DFT results

Compound & Theory & Remark & Log10 of the forward rate constant in s⁻¹ (200 °C) & Log10 of the forward rate constant in s⁻¹ (300 °C) & Log10 of the forward rate constant in s⁻¹ (400 °C) & Log10 of the backward rate constant in s⁻¹ (300 °C, per site at unit coverages) \\
\hline
BHOH* dissociation into BH* and OH* on Mo(110) & harmonic transition-state theory on r2SCAN+rVV10//rev-vdW-DF2 & the same calculation in rev-vdW-DF2 missed its lab check on barriers & 2.3 & 4.1 & 5.4 & 2.2 \\
CHNH* dissociation to HCN* + H* at the (101̄5) surface of ruthenium & harmonic transition-state theory on RPBE//rev-vdW-DF2 & - & 2.9 & 4.7 & 6.0 & 0.4 \\